DFT results

Within r2SCAN+rVV10, Ba6AgP2 (space group P-31m) is found to have an asymmetry parameter η of the Ba EFG tensor of 0.42, an electric field gradient V_zz at Ag of 1.28 ×10²¹ V/m² and an asymmetry parameter η of the Ag EFG tensor of 0.00. Within r2SCAN, PdAg4Au2 (space group Cmmm) is found to have an asymmetry parameter η of the Pd EFG tensor of 0.40, an electric field gradient V_zz at Au of 15.9 ×10²¹ V/m² and an asymmetry parameter η of the Au EFG tensor of 0.27. Within r2SCAN, VRh4Pt4 (space group I4/mmm) is found to have an asymmetry parameter η of the Rh EFG tensor of 0.30. Ag2NiGeS4 (space group P1) was studied in r2SCAN, where its asymmetry parameter η of the Ni EFG tensor equals 0.63 and its asymmetry parameter η of the Ge EFG tensor equals 0.65.